- p(2×2)-O/Ir(111) (0.25 ML, fcc hollow), surface Ir atom (bonded to 9 Ir, and to C and Co of the adsorbate; 1.1 Å below the adsorbate-free surface's top heavy atom) beside reacted Co(CO)3(NO) (split into C2CoNO3 (on Ir) and CO (on Ir and O)), surface coverage 0.98 nm⁻²: PBEsol ΔSCF on r2SCAN+rVV10 geometries (remark: its lab check passed, but had no case like this; other products may be lower) core-level Ir 4f7/2 binding energy (from the Fermi level, calibrated to one measured line) 60.64 eV, core-level Ir 4f7/2 binding-energy shift (relative to the substrate's own line) -0.17 eV